Computed values

formula & case & method & remark & result \\
\hline
polar orthorhombic (Pca21) HfO2 with Ca on 3.12% of the cation sites, compensating vacancies on 1.56% of the O sites and uncompensated vacancies on 3.12% of the O sites & stress-free, one quasi-random Hf31CaO61 cell, uniform polarization reversal with oxygen crossing the cation planes, through Pbcm & r²SCAN+rVV10 & not checked against measurements & energy barrier for polarization reversal 161.0 meV per formula unit; energy of the switched state referenced to the as-built state, dopants staying on the same sites 14.3 meV per formula unit; P_s = ΔP/2 along the c axis 66.5 μC/cm² \\
aqueous Al(OH)2(H2O)-OAl(OH)2(H2O) + H3PO4 reaction (Al–O cleavage, Al2O3 cluster model) & 3 further explicit waters, etchant at 1 mol/L, a path on which the metal first binds the new group & r²SCAN-D4/SMD//B3LYP-D4 & this method missed its lab check; the metal has fewer neighbors than in many solids, so may react far more easily than its film; the metal may hold too few waters; ωB97M-V's barriers on metals are below measured ones; forms with a further bridge, which can be much lower, were left out & log10 of the reaction rate per bond in 1/s from the Eyring equation at 25 °C with 1 M etchant 4.8 \\